{"formula": "AcH2", "sg": "Fm-3m", "xc": "r²SCAN", "r2SCAN electron-phonon resistivity at 300 K in the lowest-resistivity direction [μΩ-cm]": 19.97, "maximum-to-minimum directional resistivity ratio from the r²SCAN functional": 1.00, "phonon-limited resistivity at 77 K from the Ziman formula (r2SCAN) [μΩ-cm]": 3.86, "phonon-limited temperature coefficient of resistivity α (r2SCAN, 300 K) [% per K]": 0.399, "Drude mean free time of electrons at 300 K from the r2SCAN functional [fs]": 14.8, "unscreened plasma frequency ωp from the r²SCAN functional [eV]": 4.07}
{"formula": "hexagonal Sc2NS", "sg": "P63/mmc", "xc": "r²SCAN", "r2SCAN electron-phonon resistivity at 300 K in the lowest-resistivity direction [μΩ-cm]": 18.98, "maximum-to-minimum directional resistivity ratio from the r²SCAN functional": 8.44, "phonon-limited resistivity at 77 K from the Ziman formula (r2SCAN) [μΩ-cm]": 1.35, "phonon-limited temperature coefficient of resistivity α (r2SCAN, 300 K) [% per K]": 0.450, "Drude mean free time of electrons at 300 K from the r2SCAN functional [fs]": 12.3, "unscreened plasma frequency ωp from the r²SCAN functional [eV]": 3.85}
{"formula": "Ni3Be5", "sg": "Im-3m", "xc": "r²SCAN", "r2SCAN electron-phonon resistivity at 300 K in the lowest-resistivity direction [μΩ-cm]": 9.58, "maximum-to-minimum directional resistivity ratio from the r²SCAN functional": 1.00, "phonon contribution to the electrical resistivity at 77 K (Ziman formula) [μΩ-cm]": 0.93, "phonon-limited temperature coefficient of resistivity α (r2SCAN, 300 K) [% per K]": 0.435, "Drude mean free time of electrons at 300 K from the r2SCAN functional [fs]": 13.7, "unscreened plasma frequency ωp from the r²SCAN functional [eV]": 6.11}
{"formula": "monoclinic Zr8C3O2", "sg": "C2/m", "xc": "r²SCAN", "r2SCAN electron-phonon resistivity at 300 K in the lowest-resistivity direction [μΩ-cm]": 62.90}
{"formula": "trigonal intermetallic DyMg2Ir3", "sg": "P-3m1", "xc": "r²SCAN", "r2SCAN electron-phonon resistivity at 300 K in the lowest-resistivity direction [μΩ-cm]": 4.56, "maximum-to-minimum directional resistivity ratio from the r²SCAN functional": 1.04, "phonon-limited resistivity at 77 K from the Ziman formula (r2SCAN) [μΩ-cm]": 0.93, "phonon-limited temperature coefficient of resistivity α (r2SCAN, 300 K) [% per K]": 0.350, "Drude mean free time of electrons at 300 K from the r2SCAN functional [fs]": 24.1, "unscreened plasma frequency ωp from the r²SCAN functional [eV]": 6.59}
{"formula": "rhombohedral LiHf3AlC4 (lithium hafnium aluminum carbide)", "sg": "R3m", "xc": "r²SCAN", "r2SCAN electron-phonon resistivity at 300 K in the lowest-resistivity direction [μΩ-cm]": 48.89, "maximum-to-minimum directional resistivity ratio from the r²SCAN functional": 2.32, "phonon-limited resistivity at 77 K from the Ziman formula (r2SCAN) [μΩ-cm]": 4.86, "temperature coefficient of resistivity (TCR) due to electron-phonon scattering at 300 K [% per K]": 0.483, "Drude mean free time of electrons at 300 K from the r2SCAN functional [fs]": 14.7, "unscreened plasma frequency ωp from the r²SCAN functional [eV]": 2.35}
{"formula": "trigonal intermetallic Zn4GaAl7", "sg": "P3m1", "xc": "r²SCAN", "r2SCAN electron-phonon resistivity at 300 K in the lowest-resistivity direction [μΩ-cm]": 4.79, "maximum-to-minimum directional resistivity ratio from the r²SCAN functional": 1.12, "phonon-limited resistivity at 77 K from the Ziman formula (r2SCAN) [μΩ-cm]": 0.77, "phonon-limited temperature coefficient of resistivity α (r2SCAN, 300 K) [% per K]": 0.371, "Drude mean free time of electrons at 300 K from the r2SCAN functional [fs]": 8.9, "unscreened plasma frequency ωp from the r²SCAN functional [eV]": 10.33}
{"formula": "hexagonal SrC6F", "sg": "P63/mmc", "xc": "r²SCAN", "r2SCAN electron-phonon resistivity at 300 K in the lowest-resistivity direction [μΩ-cm]": 5.52, "maximum-to-minimum directional resistivity ratio from the r²SCAN functional": 13.22, "phonon-limited resistivity at 77 K from the Ziman formula (r2SCAN) [μΩ-cm]": 1.08, "phonon-limited temperature coefficient of resistivity α (r2SCAN, 300 K) [% per K]": 0.555, "Drude mean free time of electrons at 300 K from the r2SCAN functional [fs]": 25.8, "unscreened plasma frequency ωp from the r²SCAN functional [eV]": 4.87}
{"formula": "Li4Si2H", "sg": "C2/m", "xc": "r²SCAN", "r2SCAN electron-phonon resistivity at 300 K in the lowest-resistivity direction [μΩ-cm]": 11.10, "maximum-to-minimum directional resistivity ratio from the r²SCAN functional": 5.93, "phonon-limited resistivity at 77 K from the Ziman formula (r2SCAN) [μΩ-cm]": 1.30, "phonon-limited temperature coefficient of resistivity α (r2SCAN, 300 K) [% per K]": 0.457, "Drude mean free time of electrons at 300 K from the r2SCAN functional [fs]": 24.8, "unscreened plasma frequency ωp from the r²SCAN functional [eV]": 3.32}
{"formula": "tetragonal intermetallic K2NaAu2", "sg": "P42/mnm", "xc": "r²SCAN", "r2SCAN electron-phonon resistivity at 300 K in the lowest-resistivity direction [μΩ-cm]": 26.30, "maximum-to-minimum directional resistivity ratio from the r²SCAN functional": 2.95, "phonon-limited resistivity at 77 K from the Ziman formula (r2SCAN) [μΩ-cm]": 11.04, "phonon-limited temperature coefficient of resistivity α (r2SCAN, 300 K) [% per K]": 0.338, "Drude mean free time of electrons at 300 K from the r2SCAN functional [fs]": 18.0, "unscreened plasma frequency ωp from the r²SCAN functional [eV]": 2.40}
{"formula": "orthorhombic V3NiB5 (vanadium nickel boride)", "sg": "Cmcm", "xc": "r²SCAN", "r2SCAN electron-phonon resistivity at 300 K in the lowest-resistivity direction [μΩ-cm]": 18.75, "maximum-to-minimum directional resistivity ratio from the r²SCAN functional": 7.36, "phonon-limited resistivity at 77 K from the Ziman formula (r2SCAN) [μΩ-cm]": 1.81, "temperature coefficient of resistivity (TCR) due to electron-phonon scattering at 300 K [% per K]": 0.472, "Drude mean free time of electrons at 300 K from the r2SCAN functional [fs]": 14.9, "unscreened plasma frequency ωp from the r²SCAN functional [eV]": 3.14}
{"formula": "tetragonal Dy2InGe2 (dysprosium indium germanide)", "sg": "P4/mbm", "xc": "r²SCAN", "r2SCAN electron-phonon resistivity at 300 K in the lowest-resistivity direction [μΩ-cm]": 40.00, "maximum-to-minimum directional resistivity ratio from the r²SCAN functional": 1.54, "phonon-limited resistivity at 77 K from the Ziman formula (r2SCAN) [μΩ-cm]": 10.10, "phonon-limited temperature coefficient of resistivity α (r2SCAN, 300 K) [% per K]": 0.349, "Drude scattering time τ at 300 K [fs]": 6.9, "unscreened plasma frequency ωp from the r²SCAN functional [eV]": 3.68}
{"formula": "TiVOs6B16", "sg": "P-6m2", "xc": "r²SCAN", "r2SCAN electron-phonon resistivity at 300 K in the lowest-resistivity direction [μΩ-cm]": 5.66, "maximum-to-minimum directional resistivity ratio from the r²SCAN functional": 7.86, "phonon-limited resistivity at 77 K from the Ziman formula (r2SCAN) [μΩ-cm]": 1.13, "temperature coefficient of resistivity (TCR) due to electron-phonon scattering at 300 K [% per K]": 0.467, "Drude mean free time of electrons at 300 K from the r2SCAN functional [fs]": 20.6, "unscreened plasma frequency ωp from the r²SCAN functional [eV]": 4.19}
{"formula": "rhombohedral In7HfO12 (indium hafnium oxide)", "sg": "R-3", "xc": "r²SCAN", "r2SCAN electron-phonon resistivity at 300 K in the lowest-resistivity direction [μΩ-cm]": 18.03, "maximum-to-minimum directional resistivity ratio from the r²SCAN functional": 1.22, "phonon contribution to the electrical resistivity at 77 K (Ziman formula) [μΩ-cm]": 0.80, "phonon-limited temperature coefficient of resistivity α (r2SCAN, 300 K) [% per K]": 0.501, "Drude mean free time of electrons at 300 K from the r2SCAN functional [fs]": 32.0, "unscreened plasma frequency ωp from the r²SCAN functional [eV]": 2.73}
{"formula": "rhombohedral Ti4ScB6C2", "sg": "R-3m", "xc": "r²SCAN", "r2SCAN electron-phonon resistivity at 300 K in the lowest-resistivity direction [μΩ-cm]": 9.75, "maximum-to-minimum directional resistivity ratio from the r²SCAN functional": 1.11, "phonon-limited resistivity at 77 K from the Ziman formula (r2SCAN) [μΩ-cm]": 0.24, "phonon-limited temperature coefficient of resistivity α (r2SCAN, 300 K) [% per K]": 0.559, "Drude scattering time τ at 300 K [fs]": 36.6, "unscreened plasma frequency ωp from the r²SCAN functional [eV]": 3.64}
{"formula": "hexagonal Re2OsB6 (rhenium osmium boride)", "sg": "P63/mmc", "xc": "r²SCAN", "r2SCAN electron-phonon resistivity at 300 K in the lowest-resistivity direction [μΩ-cm]": 4.65, "maximum-to-minimum directional resistivity ratio from the r²SCAN functional": 2.55, "phonon contribution to the electrical resistivity at 77 K (Ziman formula) [μΩ-cm]": 0.73, "phonon-limited temperature coefficient of resistivity α (r2SCAN, 300 K) [% per K]": 0.438, "Drude mean free time of electrons at 300 K from the r2SCAN functional [fs]": 25.1, "unscreened plasma frequency ωp from the r²SCAN functional [eV]": 5.00}